When W3Se2Te4 (P3m1) (+0.8% uniaxial strain along [1-100]) is calculated with SCAN, the hole mass (harmonic mean over directions) is 0.592 m_e.